Calculated properties

We ran PBEsol on a (001) film of YFe4Sn6 (with a thickness of about 9 Å, orientation given in the ordered crystal's own axes) and found that its unit-cell parameter a is 6.586 Å, its mean nearest-neighbor separation is 2.545 Å and its thickness excluding van der Waals radii is 9.275 Å.

We ran r2SCAN on a radium dopant on a rubidium site (RaRb) (next to 3 Cu, 4 K, 4 Rb and 3 Sb) in rhombohedral Rb3K2CuSb2 (R-3m) (1-in-12 replacement) and found that its unit-cell parameter a is 6.078 Å, its c-axis length is 28.63 Å, its mean distance between the dopant and its 14 nearest neighbours is 3.961 Å and its ΔV_atom/V_atom is 1.075 %.

When a cadmium dopant on a gallium site (CdGa) (site 4 of 4) in rhombohedral InGa4Al3Sb8 (R3m) (1-in-16 replacement) is calculated with r2SCAN, the unit-cell parameter a is 4.387 Å, the c-axis length is 86.35 Å, the mean distance between the dopant and its 4 nearest neighbours is 2.760 Å and the ΔV_atom/V_atom is 0.451 %.

We ran r2SCAN on an iron dopant on a rhodium site (Fe_Rh) in cubic V7Rh (Im-3m) (1-in-4 replacement) and found that its unit-cell parameter a is 5.934 Å, its mean distance between the dopant and its 8 nearest neighbours is 2.505 Å and its ΔV_atom/V_atom is -0.923 %.

We ran HSE06 on Cs2LiPO4 (Cmc21) and found that its unit-cell parameter a is 5.831 Å, its length of lattice vector b is 12.29 Å and its c-axis length is 8.099 Å.

When monoclinic Ga2Ti2O7 (P21/c) is calculated with HSE06, the unit-cell parameter a is 5.208 Å, the length of lattice vector b is 9.876 Å, the c-axis length is 5.510 Å, the ρ is 4.129 g cm⁻³, the mean nearest-neighbor separation is 1.807 Å and the lattice angle β of the conventional cell is 99.84 degrees.

We ran r2SCAN on Al substituting for Ga in Ti3Ga (Pm-3n) (1 in 8) and found that its unit-cell parameter a is 5.062 Å, its mean distance between the dopant and its 12 nearest neighbours is 2.838 Å and its ΔV_atom/V_atom is 0.385 %.

When Pb substituting for In in AuAg3In (R3m) (1 in 7) is calculated with r2SCAN, the unit-cell parameter a is 3.048 Å, the c-axis length is 35.09 Å, the mean distance between the dopant and its 12 nearest neighbours is 3.080 Å and the ΔV_atom/V_atom is 1.218 %.

When tetragonal CoNiCuAl3 (P4mm) is calculated with PBEsol, the unit-cell parameter a is 2.865 Å, the c-axis length is 8.725 Å, the ρ is 6.075 g cm⁻³, the mean nearest-neighbor separation is 2.473 Å and the separation of the closest pair of atoms is 2.440 Å.

When an arsenic dopant on a sulfur site (AsS) (site 1 of 2) in orthorhombic UScS3 (Cmcm) (16.7% As substitution) is calculated with PBEsol, the unit-cell parameter a is 3.685 Å, the length of lattice vector b is 12.10 Å, the c-axis length is 8.946 Å, the mean distance between the dopant and its 4 nearest neighbours is 2.747 Å and the ΔV_atom/V_atom is 1.623 %.

When rhombohedral Na2PbMnBr6 (R3) is calculated with HSE06, the unit-cell parameter a is 7.352 Å and the c-axis length is 19.78 Å.

We ran r2SCAN on tetragonal TiAg2Ga (P4/mmm) and found that its unit-cell parameter a is 2.950 Å, its c-axis length is 7.783 Å, its ρ is 8.170 g cm⁻³, its mean nearest-neighbor separation is 2.834 Å and its average distance d_avg from Ag to the 12 nearest atoms is 2.885 Å.

When orthorhombic ZrTiAs2Se2 (Imm2) is calculated with r2SCAN, the unit-cell parameter a is 3.593 Å, the length of lattice vector b is 5.159 Å, the c-axis length is 12.56 Å, the ρ is 6.374 g cm⁻³, the mean nearest-neighbor separation is 2.612 Å and the average distance d_avg from Se to the 4 nearest atoms is 2.724 Å.

When Cr2Hf2C3 (C2/m) is calculated with PBEsol, the unit-cell parameter a is 10.66 Å, the length of lattice vector b is 3.076 Å, the c-axis length is 5.176 Å, the ρ is 10.39 g cm⁻³, the mean nearest-neighbor separation is 2.024 Å and the lattice angle β of the conventional cell is 110.6 degrees.

When tetragonal silver lanthanum molybdate (I-4) is calculated with r2SCAN, the unit-cell parameter a is 5.372 Å and the c-axis length is 11.59 Å.

When a tin dopant on an indium site (SnIn) (10-fold site) in tetragonal RhIn5 (I4/mcm) (1-in-20 replacement) is calculated with r2SCAN, the unit-cell parameter a is 7.086 Å, the c-axis length is 10.80 Å, the mean distance between the dopant and its 2 nearest neighbours is 2.676 Å and the ΔV_atom/V_atom is 0.319 %.